{"formula": "surface-hydroxylated (0001) α-Al2O3 (areal density of bridging OH = 15.3 nm⁻²)", "case": "Cl atom (in Cl2Zr; bonded to Zr) of the adsorbed product of the step O-H* + O-ZrCl3* → (O)2ZrCl2* + HCl (earlier: ZrCl4 binds at O-H and loses Cl as HCl), θ = 0.73 nm⁻²", "xc": "r2SCAN+rVV10", "remark": "the product may have lower forms", "bond length Cl-Zr [Å]": 2.43, "height above the adsorbate-free surface's top heavy atom [Å]": 3.0}
{"formula": "clean Si(100)-p(2×2) with buckled dimers", "case": "Cl atom (bonded to Zr; one of 2 alike) of intact adsorbed ZrCl4, θ = 0.85 nm⁻²", "xc": "r2SCAN+rVV10", "remark": "partly dissociated, with a bond stretched by over 18%; at best metastable, as a reacted form is lower", "bond length Cl-Zr [Å]": 2.36, "height above the adsorbate-free surface's top heavy atom [Å]": 3.4}
{"formula": "β-Si3N4(0001) with 6.0 NH2 and 6.0 NH per nm²", "case": "Cl atom (in Cl3Zr; bonded to Zr; accepting an H bond from N; one of 2 alike) of the adsorbed product of the step N-H* + ZrCl4 → N-ZrCl3* + HCl, coverage 0.67 per nm²", "xc": "r2SCAN+rVV10", "remark": "the product may have lower forms", "bond length Cl-Zr [Å]": 2.54, "hydrogen-bond length from H to its acceptor (accepted from N) [Å]": 2.31, "height above the adsorbate-free surface's top heavy atom [Å]": 2.3}